Simulation summary

Task: estimate the PBE+D3(BJ) result for ZrSSe [P-3m1].
Answer: lattice constant a 3.688 Å, lattice constant c 11.76 Å, density 4.850 g/cm³, mean distance to the nearest neighbour 2.598 Å and mean spacing of the layers 5.878 Å

Q: What does PBE+D3(BJ) give for a Te-on-Se substitution (site 2 of 3) in ordered WS0.5Se1.5 [P3m1] (1 in every 12 substituted)?
A: The lattice constant a is 3.260 Å, the lattice constant c is 12.72 Å, the mean distance from the doped site to its 3 nearest neighbours is 2.709 Å and the change in volume per atom is 1.538 %.

Q: What does AM05 give for alpha-VSr2O4 [I4/mmm]?
A: The net magnetic moment is 0.1 μB per atom.

Task: estimate the RPBE result for CSi3 [P21/m].
Answer: density of states within about 0.4 eV of the Fermi level 0.190 states/eV per atom

Q: What does PET-MAD-S 1.6 (machine-learned potential) give for a Hg-on-Sr substitution in rock salt strontium telluride [Fm-3m] (1 in every 16 substituted)?
A: The substitution energy is 4.6 eV.

Experimentally, AlN (hexagonal, P63mc) has a band gap of 5.9 eV (293 K).
Q: What does LDA give for rock salt aluminum nitride?
A: The computed widest gap near the Fermi level is 4.511 eV and the computed gap between filled and empty levels is 4.511 eV.

Task: estimate the MACE-MPA-0 (machine-learned potential) result for ordered GeS0.5Te0.5 [Cm].
Answer: volume 25 Å³ per atom

Q: What does LDA give for the (100) face of ordered CoGe0.5Si0.5 [P21] (18.1 Å slab) (remark: doubtful: it includes the strain energy of another functional's geometry)?
A: The surface energy is 1.9 J/m².

Task: estimate the GGA-PBEsol result for a neutral In vacancy in In2GaTe3 [P-3m1] (24-atom cell, from the pure elements).
Answer: formation energy 0.4 eV

Measurements on Cu (fcc, Fm-3m) find a mean surface energy of 1.75 J/m².
Task: estimate the CHGNet 0.3.0 (machine-learned potential) result for the (0001) face of 4H-copper (4.1 Å slab).
Answer: surface energy 0.9 J/m²

Task: estimate the PET-OMat-S (machine-learned potential) result for zinc blende beryllium selenide [F-43m].
Answer: volume 17 Å³ per atom

Task: estimate the GGA-PBEsol result for Br substituting for Se in MgSe2 [P63/mmc] (1 in 16).
Answer: density of states within about 0.4 eV of the Fermi level 0.226 states/eV per atom

Experiment gives As (R-3m) a work function of 3.75 eV (polycrystal, not well substantiated, photoelectric).
Q: What does LDA give for a two-dimensional crystal of gray arsenic (4 monolayers)?
A: The work function is 4.4 eV.

Task: estimate the SCAN result for the (11-20) surface of Ga2AlPAs2 [P3m1] (6.0 Å film).
Answer: electron affinity 4.9 eV

In the lab, SiC (phase not stated) shows a mean surface energy of 2.8 J/m² (ceramic).
Q: What does MACE-MPA-0 (machine-learned potential) give for the (10-10) face of SiC (silicon carbide) [P63/mmc] (4.9 Å slab)?
A: The surface energy is 1.6 J/m².

Task: estimate the PW91 result for the (100) face of Al2Ti [Cmmm] (11.8 Å slab).
Answer: density of states within about 0.2 eV of the Fermi level 0.645 states/eV per atom

Q: What does BLYP give for the (11-20) face of Ga2CO [P3m1] (10.0 Å slab)?
A: The work function is 4.6 eV.

Q: What does r²SCAN give for Au substituting for Mg (6-fold site) in Mg2Sn3O8 [P63mc] (1 in 4)?
A: The net spin moment of the cell is 0.998 μB and the largest spin moment on one atom is 0.554 μB.

Q: What does GGA-PBEsol give for a La-on-Ba substitution in TiZrBa2O6 [Fm-3m] (1 in every 8 substituted)?
A: The substitution energy is -0.4 eV.

Experiment gives As2O3 (monoclinic, P21/c) a band gap of 4.0 eV.
Task: estimate the HSE06@PBE result for As2O3 (arsenic(III) oxide) [Fdd2].
Answer: computed band gap 4.6 eV

Task: estimate the GGA-PBEsol result for WC-type niobium mononitride.
Answer: density of states within about 0.4 eV of the Fermi level 0.129 states/eV per atom

Task: estimate the PET-OMat-S (machine-learned potential) result for the (001) surface of α-MgH2 [P42/mnm] (13.5 Å film).
Answer: surface energy 0.7 J/m²

Q: What does LDA give for the (010) face of PtIrGeSi [Pmn21] (11.0 Å slab)?
A: The density of states within about 0.2 eV of the Fermi level is 0.559 states/eV per atom.

Q: What does revTPSS give for ScYLa2Be4O10 [P1] (remark: doubtful: it includes the strain energy of another functional's geometry)?
A: The formation energy is -3.1 eV per atom.

Q: What does PBE+D3(BJ) give for ReMoS4 [Pmmn] (remark: without LO-TO splitting)?
A: The highest zone-center phonon frequency is 403 cm⁻¹.

Task: estimate the HSE06 result for the (100) face of Ga3As2Sb [I-4m2] (8.2 Å slab).
Answer: electron affinity 3.7 eV

Q: What does MACE-MPA-0 (machine-learned potential) give for SnHfSi2O8 [P-1]?
A: The shear modulus (Hill average) is 126.0 GPa, the Young's modulus (Hill average) is 317.4 GPa, the highest zone-centre vibration of the computed cell is 830.0 cm⁻¹, the energy of mixing from SnSiO4 and HfSiO4 in the P21/c structure is 6.230 meV/atom, the Poisson's ratio (Hill average) is 0.259 and the longitudinal speed of sound in a polycrystal is 7.671 km/s.

Task: estimate the PBE+D3(BJ) result for a two-dimensional crystal of As2Se3 (arsenic selenide) [P21/c] (2 monolayers).
Answer: mean distance to the nearest neighbour 2.427 Å, height between the outermost atoms 8.045 Å and mean spacing of the layers 4.882 Å

Task: estimate the r²SCAN result for the (11-20) face of ordered ZnS0.4Te0.6 [R3m] (6.1 Å slab).
Answer: ionization potential 5.7 eV

Task: estimate the GGA-PBE result for an In-on-Cd substitution (site 2 of 3) in ZnCd5Se6 [R3] (1 in every 10 substituted) (remark: doubtful: it includes the strain energy of another functional's geometry).
Answer: substitution energy 0.8 eV

Task: estimate the EAM (force field) result for Al4Cu3 [C2/m] (remark: doubtful: it relaxed to a cell whose proportions differ from the given one's by over 8%).
Answer: bulk modulus 158 GPa

Q: What does GGA-PBEsol give for a neutral Re-on-Ti antisite (next to 12 Re and 4 Ti) in Re24Ti5 [I-43m] (29-atom cell)?
A: The density of states within about 0.4 eV of the Fermi level is 0.872 states/eV per atom.